First-principles data

Crystal	Space group	System	Theory	Remark	Result
wurtzite Al0.75Sc0.25N doped with 2.08% La on the cation sites	-	stress-free, one quasi-random Al35Sc12LaN48 cell, lowest unconstrained path found for polarization reversal in 48 formula units	r2SCAN+rVV10	-	volume per cation site (TS) 23.21 Å^3; c/a ratio at the saddle point 1.569; calculated bandgap energy (at the transition state) 3.1 eV
a-SiO2 with a surface OH coverage of 4.1 per nm²	-	reaction O-H* + Hf(NEtMe)4 → O-Hf(NEtMe)3* + HNEtMe (Hf(NEtMe)4 = tetrakis(ethylmethylamido)hafnium) at a full inhibitor layer of bis(dimethylamino)dimethylsilane (bound by SiMe2(NMe2)2 + H* → SiC4H12N* + C2H7N; 2.1 per nm²), 1.45 nm² cell, gas at 10 Pa	transition-state theory on optB88-vdW//r2SCAN+rVV10	not checked against measurements; from a constrained structure, not a true saddle; one patch of a glass that a learned potential made; the slab has a lower form; with estimated vibrations	common logarithm of the net per-site reaction rate in s⁻¹ at 150 °C, competition from other reactions ignored -4.3; common logarithm of the net per-site reaction rate in s⁻¹ at 250 °C, competition from other reactions ignored -5.0; common logarithm of the net per-site reaction rate in s⁻¹ at 350 °C, competition from other reactions ignored -5.5
amorphous InGaZnO4 (cooled at 270 K/ps)	-	O atom (bonded to 2 In and 2 Zn; 3.65 Å from the defect) at interstitial H (charge +1; as a hydroxyl; nearest metals Ga at 2.5 Å, In at 2.7 Å, Zn at 3.0 Å, In at 3.2 Å and Ga at 3.6 Å)	HSE06 on r2SCAN geometries	such values missed their lab check; a learned potential made the glass; the sign means little, as η is near 1	NQCC C_Q for ¹⁷O 1.91 MHz
amorphous mixed oxide of indium, gallium and zinc in the atomic proportions 10:1:1	-	O atom (bonded to 4 In; 2.96 Å from the defect) at an O vacancy holding two H (charge 0; as two H on metals; the missing O was bonded to 4 In; nearest metals In at 2.1 Å, In at 2.2 Å, In at 2.3 Å, In at 2.3 Å and In at 3.4 Å)	DFT (r2SCAN)	such values missed their lab check; a learned potential made the glass	NQCC C_Q for ¹⁷O 1.12 MHz; quadrupolar asymmetry 0.15
Cu interstitial in a-Ge2As3Se5	-	mean over cells' lowest sites	HSE06 on r2SCAN geometries	not checked against measurements; a learned potential made the glass; the guest binds to a flaw of the glass in some cells	charge-state transition level (+/−) referenced to the VBM 1.12 eV
dissociative electron attachment to gas-phase SnH2(NH2)2 yielding H⁻ and SnH(NH2)2	-	-	r2SCAN-D4//ωB97X-D3(BJ)	not checked against measurements	E_th (thermochemical, 0 K) 2.16 eV
single Al impurity atom in glassy SiOₓ with x = 1.5	-	charge 0, mean over cells	DD-PBE0 on r2SCAN geometries	not checked against measurements; the glass is a bond-switching model	E_m (10 Å, from lowest-energy site) 2.33 eV
Te–Lu pair (neutral atoms, isolated)	-	lowest electronic state found, spin-unrestricted	scalar-relativistic r2SCAN	-	net number of unpaired electrons at 0.4 Å 1; net number of unpaired electrons at 0.45 Å 1; net number of unpaired electrons at 0.5 Å 1; net number of unpaired electrons at 0.6 Å 1; net number of unpaired electrons at 0.7 Å 1; net number of unpaired electrons at 0.8 Å 1
tetragonal LaZn2Al2	I4/mmm	r2SCAN structure	r2SCAN + SOC	-	⟨v_F⟩ 8.13 ×10⁵ m/s
non-crystalline Ga-Zn oxide of metal composition Ga:Zn = 1:2	-	O atom (bonded to 2 Ga and 2 Zn; to 1 Ga and 2 Zn without the defect; 2.73 Å from the defect) at an O vacancy holding two H (charge 0; as two H on metals; the missing O was bonded to 2 Ga and 1 Zn; nearest metals Ga at 1.8 Å, Zn at 2.0 Å, Zn at 2.5 Å, Zn at 2.6 Å and Zn at 3.5 Å)	LAK on r2SCAN geometries	such values missed their lab check; a learned potential made the glass; includes a lasting rearrangement of the glass	NQCC C_Q for ¹⁷O -2.35 MHz
H loss from adsorbed (CH3)2NNH2 to give CH3N(CH2)NH2* and H* on β-Mo2N(001) with Mo/N termination	-	-	r2SCAN+rVV10//rev-vdW-DF2	the same calculation in rev-vdW-DF2 missed its lab check	activation energy from the adsorbed reactant 0.68 eV; transition-state energy relative to the gas-phase reactant -1.35 eV
wurtzite AlN(0001) capacitor with short-circuited Mo(110) electrodes	-	12 cation planes thick, bcc Mo strained to fit the film, abrupt single-domain model	PBEsol on r2SCAN+rVV10 geometries	the same calculation in HSE06 missed its lab check	n-type SBH (polarization away from the interface) 1.86 eV; Φ_n (P pointing toward the interface) 2.45 eV; E_F − E_V at the interface that the polarisation points away from 2.37 eV; hole barrier height for polarization directed toward the interface 1.78 eV
h-BN	P63/mmc	C on B's site, at the measured lattice, charge 0, spin 1/2, about C3v symmetry, nucleus: N with 3 B at 1.44 to 1.45 Å, 2.89 Å from the atom with the most spin, mean of 3 alike	PBEsol on HSE06 geometries	-	a_iso(¹⁴N) -0.33 MHz; axial part b of the ¹⁴N hyperfine interaction (A∥ = a_iso + 2b) 0.73 MHz; ¹⁴N nuclear quadrupole coupling constant 0.07 MHz; site spin magnetisation (Voronoi-cell integration) 0.013 electrons
gas-phase reaction Ti(SiCl3)Cl3 → TiCl3 + SiCl3	-	-	CCSD(T)//PBE0-D3(BJ)	not checked against measurements	bond dissociation enthalpy, ΔH_298 180.3 kJ/mol
CHNCH2CH2N/NiAl(110) with mixed Al/Ni termination	-	-	RPBE//rev-vdW-DF2	the same calculation in rev-vdW-DF2 missed its lab check	formation energy taking CH4(g), NH3(g) and H2(g) as reference states 5.42 eV
Pt on Ir(110) in pseudomorphic registry	-	-	DFT (PBEsol)	the same calculation in r2SCAN+rVV10 missed its lab check on wetting; the program warned about an electronic state	E_b(1 ML) = (E_slab + N E_atom − E_ML/slab)/N 6.97 eV